First-principles data

With GGA-PBEsol, we obtain for a (0001) surface slab of Mg6Ir2Rh (thickness t ≈ 8 Å (ordered-cell indices), In substitution at the outermost Mg sites) a mean density of states in a window of roughly ±0.2 eV centred on E_F of 0.273 states/eV per atom.
Calculations on a neutral vacant Co site (VCo) in Fe6CoGe (#166) (32-atom supercell) with GGA-PBEsol yield a mean density of states in a window of roughly ±0.4 eV centred on E_F of 0.853 states/eV per atom, a spin polarisation of the electronic states near the Fermi level of -22.47 %, a total spin moment m_s of the cell of 58.14 Bohr magnetons and a largest local spin magnetic moment μ_spin of 2.497 Bohr magnetons.
Calculations on substitutional Ge on the O site (Ge_O) (site 3 of 4) in NbVO5 (#62) (1 of 20 replaced) with HSE06 yield an a-axis lattice constant of 11.78 Å, a unit-cell parameter b of 5.619 Å, a lattice parameter c of 7.129 Å, a mean shortest interatomic distance from the doping site of 1.937 Å and a change in average atomic volume of 3.453 %.
Calculations on a sheet of Ge18S18AsSe17 with GGA-PBEsol (remark: doubtful) yield a vacuum work function of 4.0 eV.
Calculations on Hf substituting for Sc (next to 7 Ga) in Sc4PdGa3 (Pmm2) (1 in 16) with r²SCAN yield a mean density of states in a window of roughly ±0.4 eV centred on E_F of 0.698 states/eV per atom.
With GGA-PBEsol, we obtain for Fe2SN3 (Pm) a mean nearest-neighbour distance of N of 1.438 Å and a mean nearest-neighbour distance of S of 1.640 Å.
With PBE0-1/3, we obtain for substitutional Mg on the Mo site (MgMo) (site 1 of 2) in alpha-NiMoO4 (1 of 4 replaced) a calculated widest DOS gap near the Fermi level E_F of 1.836 eV, a calculated energy gap between occupied and unoccupied states of 1.836 eV, a total spin moment m_s of the cell of 6 Bohr magnetons and a largest local spin magnetic moment μ_spin of 1.735 Bohr magnetons. In experiments on undoped NiMoO4 (C2/m), the optical gap is 2.81 eV (powder, UV-Vis diffuse reflectance).
Calculations on the (10-11) surface of Ba4Au3 (R-3m) (9.4 Å film) with r2SCAN+rVV10 yield a surface energy per unit area of 0.6 J m-2.
Calculations on the (100) surface plane of Mg2Zn3S4Se (#119) (film thickness 5.8 Å) with HSE06 yield a valence band maximum below the vacuum level of 6.4 eV.
Calculations on RuPd3Si2Ge2 (#6) with vdW-DF-cx yield a mean density of states in a window of roughly ±0.4 eV centred on E_F of 0.297 states/eV per atom and a formation energy referenced to the Pm phases of RuPd3Ge4 and RuPd3Si4 of 24.14 meV atom⁻¹.
Calculations on the (001) surface plane of Sc3GeTe2 (#70) (film thickness 12.0 Å) with HISS yield a mean density of states in a window of roughly ±0.2 eV centred on E_F of 0.478 states/eV per atom.
Calculations on Fe3AlGe (#166) with GGA-PBEsol yield a net magnetic moment μ of 1.0 Bohr magnetons per atom.